Calculated properties

transition-state theory on rev-vdW-DF2//r²SCAN+rVV10 run on amorphous HfO2 with 6.7 OH per nm², B2H6 adsorbed, 1.19 nm² cell (remark: not checked against measurements; one patch of a glass that a learned potential made) finished: Arrhenius Ea for molecular desorption at 250 °C = 0.38 eV, log10 of the molecular desorption rate constant in s⁻¹ at 150 °C = 10.8, log10 of the molecular desorption rate constant in s⁻¹ at 250 °C = 11.7, log10 of the molecular desorption rate constant in s⁻¹ at 350 °C = 12.2, log10 of the molecular desorption rate constant in s⁻¹ at 450 °C = 12.6